{"formula": "BaNi2Cr2O8", "sg": "P1, no. 1", "xc": "r2SCAN meta-GGA", "net spin moment [μ_B/atom]": 0.46}
{"formula": "Mn2FeNi", "sg": "P4/mmm", "case": "-2.25% biaxial strain in the (100) plane", "xc": "rSCAN", "net spin moment [μ_B/atom]": 2.59}
{"formula": "cubic perovskite BFO", "xc": "DFT (PBE)", "net spin moment [μ_B/atom]": 0.53, "observed": "BiFeO3 (perovskite): saturation moment per atom 0.01 μB (in a saturating field, 5 K, weak ferromagnetism of canted antiferromagnet, epitaxial film, SQUID magnetometry)"}
{"formula": "Co5B2P", "sg": "I4/mcm, no. 140", "xc": "DFT (PBE)", "net spin moment [μ_B/atom]": 0.27}
{"formula": "Cr2HfTiN4", "sg": "P2/m, no. 10", "case": "+2.4% shear, axes [100] and [010]", "xc": "DFT (PBEsol)", "remark": "doubtful", "net spin moment [μ_B/atom]": 0.52}
{"formula": "PtNi3", "sg": "C2/m, no. 12", "case": "ferromagnetic order", "xc": "DFT (PBE)", "net spin moment [μ_B/atom]": 0.58, "observed": "Ni0.75Pt0.25 (alloy): saturation moment per atom 0.44 μB"}
{"formula": "Nd2NiO4", "sg": "I4/mmm, no. 139", "xc": "DFT (PBEsol)", "net spin moment [μ_B/atom]": 0.75}
{"formula": "NaFe4Sb12 skutterudite", "xc": "r2SCAN meta-GGA", "net spin moment [μ_B/atom]": 0.18}
{"formula": "cubic LaCoO3", "sg": "Pm-3m", "case": "at 7.5 GPa", "xc": "DFT (PBEsol)", "remark": "doubtful", "net spin moment [μ_B/atom]": 0.30, "observed": "LaCoO3 (phase not stated): saturation moment per atom 0.12 μB (10 K, tensile-strained epitaxial film on LSAT(110), magnetization curve)"}
{"formula": "Co4N", "sg": "Pm-3m", "case": "on the lattice of Mn4N", "xc": "DFT (PBE)", "net spin moment [μ_B/atom]": 1.26}
{"formula": "CoNiSi2", "sg": "Pmm2, no. 25", "xc": "DFT (PBE)", "net spin moment [μ_B/atom]": 0.08}
{"formula": "Na2TiMn3O8", "sg": "Cc", "xc": "r2SCAN meta-GGA", "net spin moment [μ_B/atom]": 0.79}
{"formula": "WNb2Mo3Co7", "sg": "R3m, no. 160", "case": "(11-20)-plane biaxial strain: +1.5%, cell clamped out of plane", "xc": "r2SCAN meta-GGA", "net spin moment [μ_B/atom]": 0.91}
{"formula": "TiFeAs", "sg": "P-62m, no. 189", "xc": "r2SCAN meta-GGA", "net spin moment [μ_B/atom]": 0.49}
{"formula": "Fe2Co3PtNi6", "sg": "Pm, no. 6", "case": "(010) biaxial strain, ε = +2%", "xc": "r2SCAN meta-GGA", "net spin moment [μ_B/atom]": 1.32}
{"formula": "VGe3", "sg": "Pm-3n, no. 223", "xc": "r2SCAN meta-GGA", "net spin moment [μ_B/atom]": 0.49}